{"compound": "molybdenum silicide Mo3Si", "space_group": "Pm-3n, cubic", "system": "Li substitutional on Si", "method": "RPBE on r2SCAN geometries", "remark": "not checked against measurements", "Li impurity formation energy, referenced to bulk Li and bulk Si [eV]": 1.96}
{"compound": "tungsten nitride WN", "space_group": "Pm-3m, cubic", "system": "Pt substitutional on N, rich limits from the elemental reference phases or the onset of spontaneous vacancy formation, neglecting secondary compound phases", "method": "optB86b-vdW on r2SCAN geometries", "remark": "not checked against measurements", "solution energy of Pt under W-rich conditions, relative to bulk Pt [eV]": 3.18, "solution energy of Pt under N-rich conditions, relative to bulk Pt [eV]": 4.27}
{"compound": "NiSi", "space_group": "Pnma", "system": "I trapped at a vacancy of Ni, I next to 5 Ni and 4 Si, one Si atom moved from its own site to a site of Ni, including the vacancy's formation, I taken from I2 gas, removed Ni referred to the pure element", "method": "PBEsol on rescaled r2SCAN geometries", "remark": "not checked against measurements", "heat of solution without zero-point correction [eV]": 6.11, "impurity solution energy after r2SCAN zero-point correction [eV]": 6.14}
{"compound": "zirconium carbide ZrC", "space_group": "Fm-3m, cubic", "system": "interstitial Os atom", "method": "optB86b-vdW on r2SCAN geometries", "remark": "not checked against measurements", "solution energy of Os relative to bulk Os [eV]": 8.39}
{"compound": "NbC", "space_group": "Fm-3m", "system": "N trapped at a vacancy of Nb, N next to 5 Nb, host C displaced off the lattice sites, including the vacancy's formation, N taken from N2 gas, removed Nb referred to the pure element", "method": "PBEsol on rescaled r2SCAN geometries", "remark": "not checked against measurements; the defect's cell may have distorted, which slightly raises its energy", "heat of solution without zero-point correction [eV]": 4.47, "impurity solution energy after r2SCAN zero-point correction [eV]": 4.48}
{"compound": "nickel silicide Ni2Si", "space_group": "Pnma, orthorhombic", "system": "Sn substitutional on Ni, lowest of the nonequivalent sites, elemental-reference or zero-vacancy-energy bounds for the rich limits, equilibrium with other compounds disregarded", "method": "PBEsol on r2SCAN geometries", "remark": "not checked against measurements", "solution energy of Sn under Ni-rich conditions, relative to bulk Sn [eV]": 3.48, "solution energy of Sn under Si-rich conditions, relative to bulk Sn [eV]": 2.54}
{"compound": "TaN", "space_group": "P-6m2", "system": "interstitial Be", "method": "PBEsol on r2SCAN geometries", "remark": "not checked against measurements", "solution energy of Be relative to bulk Be [eV]": 3.04}
{"compound": "Al", "space_group": "Fm-3m, cubic", "system": "substitutional Ca atom", "method": "RPBE on r2SCAN geometries", "remark": "not checked against measurements", "solution energy of Ca relative to bulk Ca [eV]": 0.51}
{"compound": "Ru-Ti compound RuTi", "space_group": "Pm-3m, cubic", "system": "K substitutional on Ru", "method": "optB86b-vdW on r2SCAN geometries", "remark": "not checked against measurements", "K impurity formation energy, referenced to bulk K and bulk Ru [eV]": 7.18}
{"compound": "Ti2N", "space_group": "P42/mnm", "system": "Sb on N's site, rich limits set by the pure elements or spontaneous vacancies, ignoring other compounds", "method": "optB86b-vdW on r2SCAN geometries", "remark": "not checked against measurements", "solution energy of Sb under Ti-rich conditions, relative to bulk Sb [eV]": 4.66, "solution energy of Sb under N-rich conditions, relative to bulk Sb [eV]": 9.01}
{"compound": "tantalum carbide TaC", "space_group": "Fm-3m, cubic", "system": "I at a vacancy trap on the Ta sublattice, I coordination: 6 C, incl. E_f(V_Ta) vs. elemental Ta, I source: I2 gas", "method": "r2SCAN+rVV10 on rescaled r2SCAN geometries", "remark": "not checked against measurements", "heat of solution without zero-point correction [eV]": 10.07, "impurity solution energy after r2SCAN zero-point correction [eV]": 10.09}
{"compound": "amorphous GeSe with one added Co atom", "system": "charge q = +3, EF − E_VBM = Eg/2, mean of the per-cell minimum-energy sites", "method": "r²SCAN", "remark": "not checked against measurements; a learned potential made the glass", "solution energy relative to bulk Co [eV]": 0.68, "E_sol vs. isolated Co atom [eV]": -3.95}